Computed values

Formula	System	Functional	Remark	Result
regular Ga-O bond near the interface of amorphous SiO2 on β-Ga2O3(010)	1.5 Å into the β-Ga2O3 from interface 1, total charge 0, reaction: Ga-O + H2 → Ga-H + H-O	RPBE	one path at one site in one model; not checked against measurements	initial-state energy on the reaction path, measured from the bare neutral site and isolated H$_{2}$ 1.42 eV; E$_{TS}$ relative to neutral site + H$_{2}$(g) 2.57 eV; final-state energy relative to the isolated neutral site and gas-phase H$_{2}$ 1.74 eV
regular Ga-O bond near the interface of Al2O3 on Ga-terminated GaAs(001)	0.6 Å into the amorphous Al2O3 from interface 1, the upper cation-terminated (001) face of GaAs against Al2O3, total charge 0, reaction: Ga-O + H2 → Ga-H + H-O	HISS	one path at one site in one model; not checked against measurements	initial-state energy on the reaction path, measured from the bare neutral site and isolated H$_{2}$ 0.61 eV; E$_{TS}$ relative to neutral site + H$_{2}$(g) 1.56 eV; final-state energy relative to the isolated neutral site and gas-phase H$_{2}$ 0.96 eV
an O vacancy near the interface of amorphous La2O3 on amorphous SiO2	0.5 Å into the amorphous La2O3 from interface 1, total charge 0, reaction: the O vacancy + H2 → 2 H on its cations	HISS	one path at one site in one model; not checked against measurements	initial-state energy on the reaction path, measured from the bare neutral site and isolated H$_{2}$ 0.42 eV; E$_{TS}$ relative to neutral site + H$_{2}$(g) 0.68 eV; final-state energy relative to the isolated neutral site and gas-phase H$_{2}$ -0.57 eV
non-defect Zn-O bond near the interface of a-In$_{3}$GaZn$_{2}$O$_{8}$ covered by a-HfO$_{2}$	0.9 Å into the amorphous HfO2 from interface 1, total charge 0, reaction: Zn-O + H2 → Zn-H + H-O	hybrid DFT (HSE06)	one path at one site in one model; the bonds that change differ from those named; not checked against measurements	initial-state energy on the reaction path, measured from the bare neutral site and isolated H$_{2}$ 0.44 eV; E$_{TS}$ relative to neutral site + H$_{2}$(g) 1.53 eV; final-state energy relative to the isolated neutral site and gas-phase H$_{2}$ 0.52 eV
a regular Ga-O bond near the interface of amorphous Al2O3 on amorphous InGaZn4O7	0.3 Å into the amorphous InGaZn4O7 from interface 1, total charge 0, reaction: Ga-O + H2 → Ga-H + H-O	r²SCAN+rVV10	one path at one site in one model; an end point may not be fully relaxed; not checked against measurements	initial-state energy on the reaction path, measured from the bare neutral site and isolated H$_{2}$ 0.98 eV; E$_{TS}$ relative to neutral site + H$_{2}$(g) 1.96 eV
O vacancy near the interface between monoclinic HfO$_{2}$(001) and amorphous SiO$_{2}$, HfO$_{2}$ on top	0.6 Å into the amorphous SiO2 from interface 1, total charge 0, reaction: the O vacancy + H2 → 2 H on its cations	DFT (r2SCAN)	one path at one site in one model; not checked against measurements	initial-state energy on the reaction path, measured from the bare neutral site and isolated H$_{2}$ 1.69 eV; final-state energy relative to the isolated neutral site and gas-phase H$_{2}$ 0.20 eV
oxygen vacancy (V_O) close to the interface between amorphous HfO$_{2}$ and amorphous InGaZn$_{4}$O$_{7}$	2.9 Å into the amorphous InGaZn4O7 from interface 2, total charge 0, reaction: the O vacancy + H2 → 2 H on its cations	r²SCAN+rVV10	one path at one site in one model; the reactants have a lower arrangement; not checked against measurements	initial-state energy on the reaction path, measured from the bare neutral site and isolated H$_{2}$ 0.48 eV
oxygen vacancy (V_O) close to the interface between amorphous Al$_{2}$O$_{3}$ and amorphous InGa$_{3}$Zn$_{2}$O$_{8}$	1.2 Å into the amorphous Al2O3 from interface 1, total charge 0, reaction: the O vacancy + H2 → 2 H on its cations	HISS	one path at one site in one model; not checked against measurements	initial-state energy on the reaction path, measured from the bare neutral site and isolated H$_{2}$ 0.73 eV; E$_{TS}$ relative to neutral site + H$_{2}$(g) 1.26 eV
O vacancy near the interface of La-doped HfO2/SiO2 on Si(001)	0.2 Å into the amorphous HfO2 from interface 2, the first interface of SiO2 with HfO2, total charge 0, reaction: the O vacancy + H2 → 2 H on its cations	RPBE	one path at one site in one model; the bonds that change differ from those named; not checked against measurements	initial-state energy on the reaction path, measured from the bare neutral site and isolated H$_{2}$ 0.95 eV; E$_{TS}$ relative to neutral site + H$_{2}$(g) 1.26 eV; final-state energy relative to the isolated neutral site and gas-phase H$_{2}$ 0.72 eV
V_O near the SiO$_{2}$/Si(001) interface	0.0 Å into the Si from interface 1, total charge 0, reaction: Si-Si + H2 → Si-H + H-Si	HISS	one path at one site in one model; the reactants have a lower arrangement; not checked against measurements	initial-state energy on the reaction path, measured from the bare neutral site and isolated H$_{2}$ 0.89 eV
near-interfacial V_O in Si$_{0.75}$Ge$_{0.25}$(001)/SiO$_{2}$/HfO$_{2}$ (Si$_{0.75}$Ge$_{0.25}$ pseudomorphic to Si)	1.2 Å into the amorphous SiO2 from interface 1, the upper (001) face of Si0.75Ge0.25 against SiO2, total charge 0, reaction: Si-Si + H2 → Si-H + H-Si	hybrid DFT (HSE06)	one path at one site in one model; not checked against measurements	initial-state energy on the reaction path, measured from the bare neutral site and isolated H$_{2}$ -0.20 eV; E$_{TS}$ relative to neutral site + H$_{2}$(g) 1.87 eV; final-state energy relative to the isolated neutral site and gas-phase H$_{2}$ -1.41 eV
regular Ge-Ge bond near the nitrided GeO$_{2}$/Ge(001) interface	1.1 Å into the Ge from interface 2, total charge 0, reaction: Ge-Ge + H2 → Ge-H + H-Ge	HISS	one path at one site in one model; not checked against measurements	initial-state energy on the reaction path, measured from the bare neutral site and isolated H$_{2}$ 0.26 eV; E$_{TS}$ relative to neutral site + H$_{2}$(g) 3.17 eV; final-state energy relative to the isolated neutral site and gas-phase H$_{2}$ 0.98 eV
O vacancy in the near-interface region of amorphous Al$_{2}$O$_{3}$ on (001)-oriented bixbyite In$_{2}$O$_{3}$	0.1 Å into the bixbyite In2O3 from interface 2, total charge 0, reaction: the O vacancy + H2 → 2 H on its cations	hybrid DFT (HSE06)	one path at one site in one model; may include a change elsewhere in the stack; not checked against measurements	initial-state energy on the reaction path, measured from the bare neutral site and isolated H$_{2}$ 0.98 eV; final-state energy relative to the isolated neutral site and gas-phase H$_{2}$ 0.42 eV
a regular Ga-O bond near the interface of amorphous HfO2 on amorphous InGa3Zn2O8	1.6 Å into the amorphous InGa3Zn2O8 from interface 2, total charge 0, reaction: among the atoms of Ga-O + H2, a step that breaks Ga-O, In-O, In-O, Hf-O, Hf-H and H-H and forms In-H, O-Hf and O-H	HISS	one path at one site in one model; the reactants have a lower arrangement; not checked against measurements	initial-state energy on the reaction path, measured from the bare neutral site and isolated H$_{2}$ 0.83 eV
near-interface V_O, SiO$_{2}$ on Si-strained Si$_{0.75}$Ge$_{0.25}$(001)	0.9 Å into the Si0.75Ge0.25 from interface 1, total charge 0, reaction: Si-Si + H2 → Si-H + H-Si	RPBE	one path at one site in one model; the reactants have a lower arrangement; not checked against measurements	initial-state energy on the reaction path, measured from the bare neutral site and isolated H$_{2}$ 0.48 eV
oxygen vacancy (V_O) close to the interface between amorphous SiO$_{2}$ and amorphous InGaZnO$_{4}$	1.3 Å into the amorphous InGaZnO4 from interface 1, total charge 0, reaction: the O vacancy + H2 → 2 H on its cations	DFT (r2SCAN)	one path at one site in one model; not checked against measurements	initial-state energy on the reaction path, measured from the bare neutral site and isolated H$_{2}$ 0.85 eV; E$_{TS}$ relative to neutral site + H$_{2}$(g) 1.47 eV; final-state energy relative to the isolated neutral site and gas-phase H$_{2}$ 0.63 eV
vacant O site near the interface of SiO$_{2}$ on 4H-SiC (0001) and (000-1)	3.5 Å into the amorphous SiO2 from interface 1, the Si face, (0001), of 4H-SiC against SiO2, total charge 0, reaction: Si-Si + H2 → Si-H + H-Si	DFT (r2SCAN)	one path at one site in one model; not checked against measurements	initial-state energy on the reaction path, measured from the bare neutral site and isolated H$_{2}$ 0.26 eV; E$_{TS}$ relative to neutral site + H$_{2}$(g) 1.95 eV; final-state energy relative to the isolated neutral site and gas-phase H$_{2}$ -1.03 eV
regular Si-N bond near the interface of Si2N2O on Si(001)	2.2 Å into the amorphous Si2N2O from interface 1, total charge 0, reaction: Si-N + H2 → Si-H + H-N	HISS	one path at one site in one model; not checked against measurements	initial-state energy on the reaction path, measured from the bare neutral site and isolated H$_{2}$ 0.74 eV; E$_{TS}$ relative to neutral site + H$_{2}$(g) 1.64 eV; final-state energy relative to the isolated neutral site and gas-phase H$_{2}$ -0.29 eV
non-defect Al-O bond near the interface of a-In$_{3}$GaZn$_{2}$O$_{8}$ covered by a-Al$_{2}$O$_{3}$	0.1 Å into the amorphous In3GaZn2O8 from interface 1, total charge 0, reaction: Al-O + H2 → Al-H + H-O	r²SCAN+rVV10	one path at one site in one model; not checked against measurements	initial-state energy on the reaction path, measured from the bare neutral site and isolated H$_{2}$ 0.53 eV; E$_{TS}$ relative to neutral site + H$_{2}$(g) 2.72 eV; final-state energy relative to the isolated neutral site and gas-phase H$_{2}$ 1.75 eV
oxygen vacancy (V_O) close to the interface between amorphous Al$_{2}$O$_{3}$ and amorphous InGaZnO$_{4}$	1.6 Å into the amorphous InGaZnO4 from interface 2, total charge 0, reaction: the O vacancy + H2 → 2 H on its cations	RPBE	one path at one site in one model; not checked against measurements	initial-state energy on the reaction path, measured from the bare neutral site and isolated H$_{2}$ 1.05 eV; E$_{TS}$ relative to neutral site + H$_{2}$(g) 2.30 eV; final-state energy relative to the isolated neutral site and gas-phase H$_{2}$ 1.38 eV
oxygen vacancy (V_O) close to the interface between amorphous HfO$_{2}$ and amorphous Al$_{2}$O$_{3}$	0.1 Å into the amorphous Al2O3 from interface 1, total charge 0, reaction: the O vacancy + H2 → 2 H on its cations	HISS	one path at one site in one model; not checked against measurements	initial-state energy on the reaction path, measured from the bare neutral site and isolated H$_{2}$ -0.28 eV; final-state energy relative to the isolated neutral site and gas-phase H$_{2}$ -1.67 eV
non-defect Hf-O bond near the interface of a-InGaZnO$_{4}$ covered by a-HfO$_{2}$	1.5 Å into the amorphous HfO2 from interface 2, total charge 0, reaction: Hf-O + H2 → Hf-H + H-O	DFT (r2SCAN)	one path at one site in one model; not checked against measurements	initial-state energy on the reaction path, measured from the bare neutral site and isolated H$_{2}$ 1.46 eV; final-state energy relative to the isolated neutral site and gas-phase H$_{2}$ 1.86 eV
regular Si-O bond near the interface of SiO2 on GaN(1-100)	1.3 Å into the amorphous SiO2 from interface 1, total charge 0, reaction: Si-O + H2 → Si-H + H-O	RPBE	one path at one site in one model; not checked against measurements	initial-state energy on the reaction path, measured from the bare neutral site and isolated H$_{2}$ 0.53 eV; E$_{TS}$ relative to neutral site + H$_{2}$(g) 3.21 eV; final-state energy relative to the isolated neutral site and gas-phase H$_{2}$ 1.94 eV
interface-adjacent O vacancy for o-Hf$_{0.5}$Zr$_{0.5}$O$_{2}$(100) on a-SiO$_{2}$	0.7 Å into the orthorhombic Hf0.5Zr0.5O2 from interface 1, total charge 0, reaction: the O vacancy + H2 → 2 H on its cations	hybrid DFT (HSE06)	one path at one site in one model; the start was held apart, and is no minimum; the H2 is bound to the site; not checked against measurements	initial-state energy on the reaction path, measured from the bare neutral site and isolated H$_{2}$ 0.74 eV
non-defect In-O bond near the interface of a-In$_{2}$O$_{3}$ covered by a-HfO$_{2}$	1.1 Å into the amorphous In2O3 from interface 2, total charge 0, reaction: In-O + H2 → In-H + H-O	RPBE	one path at one site in one model; an end point may not be fully relaxed; not checked against measurements	initial-state energy on the reaction path, measured from the bare neutral site and isolated H$_{2}$ 1.20 eV; E$_{TS}$ relative to neutral site + H$_{2}$(g) 1.53 eV; final-state energy relative to the isolated neutral site and gas-phase H$_{2}$ 0.97 eV
regular Al-O bond near the interface of Al2O3 on cation-terminated In0.5Ga0.5As(001)	1.3 Å into the amorphous Al2O3 from interface 1, the upper cation-terminated (001) face of In0.5Ga0.5As against Al2O3, total charge 0, reaction: among the atoms of Al-O + H2, a step that breaks Ga-O, O-Al, O-Al and H-H and forms Ga-H, In-O and O-H	RPBE	one path at one site in one model; the start differs between HSE06 and r2SCAN; not checked against measurements	initial-state energy on the reaction path, measured from the bare neutral site and isolated H$_{2}$ 0.87 eV
oxygen vacancy near the Al$_{2}$O$_{3}$/GaN(0001) interface	1.1 Å into the amorphous Al2O3 from interface 1, the Ga face, (0001), of GaN against Al2O3, total charge 0, reaction: the O vacancy + H2 → 2 H on its cations	r²SCAN+rVV10	one path at one site in one model; not checked against measurements	initial-state energy on the reaction path, measured from the bare neutral site and isolated H$_{2}$ 0.69 eV; E$_{TS}$ relative to neutral site + H$_{2}$(g) 1.10 eV; final-state energy relative to the isolated neutral site and gas-phase H$_{2}$ -0.67 eV
oxygen vacancy (V_O) close to the interface between amorphous Al$_{2}$O$_{3}$ and amorphous SiO$_{2}$	0.6 Å into the amorphous Al2O3 from interface 1, total charge 0, reaction: the O vacancy + H2 → 2 H on its cations	r²SCAN+rVV10	one path at one site in one model; not checked against measurements	initial-state energy on the reaction path, measured from the bare neutral site and isolated H$_{2}$ 0.59 eV; E$_{TS}$ relative to neutral site + H$_{2}$(g) 1.26 eV; final-state energy relative to the isolated neutral site and gas-phase H$_{2}$ -0.55 eV
V_O near the Si$_{4}$O$_{5}$N$_{2}$/Si(001) interface	0.3 Å into the amorphous Si4O5N2 from interface 1, total charge 0, reaction: Si-Si + H2 → Si-H + H-Si	HISS	one path at one site in one model; not checked against measurements	initial-state energy on the reaction path, measured from the bare neutral site and isolated H$_{2}$ 0.55 eV; E$_{TS}$ relative to neutral site + H$_{2}$(g) 2.05 eV; final-state energy relative to the isolated neutral site and gas-phase H$_{2}$ -0.49 eV